Simulation summary

the gas-phase dissociative electron attachment e⁻ + CH2CHO → C2H3⁻ + O, parent molecule: vinoxy radical by ωB97M-V//ωB97X-D3(BJ) (remark: not checked against measurements) → thermodynamic energy threshold E_thr at 0 K 4.81 eV